WC run on rhombohedral Ru2Co4InAl [No. 166], on the lattice of Fe2Co4InAl finished: near-Fermi-level density of states (DOS, window half-width ≈ 0.2 eV) = 0.807 states/eV per atom, spin polarization P close to the Fermi level = -31.48 %, maximum site-projected spin moment = 1.470 μ_B
DFT (LDA) run on trigonal AlBAs2 [No. 164] finished: near-Fermi-level density of states (DOS, window half-width ≈ 0.2 eV) = 0.342 states/eV per atom
SCAN run on rhombohedral MgSnAs2 [No. 160], +1.5% uniaxial strain along [0001] (remark: doubtful) finished: near-Fermi-level density of states (DOS, window half-width ≈ 0.2 eV) = 0.051 states/eV per atom
DFT (LDA) run on Ti3V2N5 [R-3m], +3% uniaxial strain along [0001] finished: near-Fermi-level density of states (DOS, window half-width ≈ 0.2 eV) = 0.529 states/eV per atom